First-principles data

Task: estimate the r2SCAN with HSE06 band edges result for antisite Be on the Zn sublattice (Be_Zn) in Zn3BeSe4 (space group P-43m, #215) (under the most favorable growth conditions for the defect).
Answer: formation energy in the 0 charge state with the Fermi level at the valence band maximum 0.08 eV

Task: estimate the r2SCAN+rVV10 result for Lu(OH)2Br (space group P2_1/m, #11).
Answer: calculated direct band gap 4.52 eV

Q: What does r2SCAN with HSE06 band edges give for O vacancy in AgMnO4 (space group P21/c) (site 4e at 0.2 0.65 0.09, in equilibrium with the phases into which the crystal would decompose) (remark: further charges may be stable)?
A: The defect formation energy with E_F halfway between the VBM and CBM is 1.25 eV.

Q: What does r2SCAN give for a randomly mixed alloy of GdxY1−xNbO4 (x = 0.75) (space group C2/c, #15)?
A: The formation energy per atom is -3.42 eV atom⁻¹.

Task: estimate the r2SCAN with HSE06 band edges result for interstitial Ta in Na2Ta4O11 (space group R-3c) (remark: further charges may be stable).
Answer: full width at half maximum of the emission band at 300 K for hole capture at charge +3 0.62 eV

Task: estimate the r2SCAN with HSE06 band edges result for a B-for-O substitution (B_O) in Si2ON2 (space group Cmc2_1, #36) (remark: further charges may be stable).
Answer: (3+/+) transition level above the valence band 0.94 eV, (3+/+) transition level below the conduction band 5.67 eV, (+/0) donor level above the valence band 2.40 eV and (+/0) donor level below the conduction band 4.20 eV

Q: What does r2SCAN+rVV10 with HSE06 band edges give for a F-for-S substitution (F_S) in HfS2 (space group P6_3/mmc, #194)?
A: The (+/0) donor level above the valence band is 1.85 eV and the (+/0) donor level below the conduction band is 0.03 eV.

Q: What does r2SCAN give for the (100) face of Gd4GeO8 (space group Pnma, #62) (2 O termination above Gd and Ge, from the bulk band edges)?
A: The valence band maximum below the vacuum level is 5.71 eV.